Calculated properties

Crystal & System & Method & Remark & Activation barrier from the adsorbed reactant [eV] \\
\hline
the reaction SiH3CH3* → SiH2CH3* + H* on Si-terminated NbSi2(10-12) precovered with 13.7 Si per nm² & 1.53 nm² cell & RPBE//rev-vdW-DF2 & the layer has a lower arrangement that the search missed; the reactant is unbound in this method, so this means little & 0.85 \\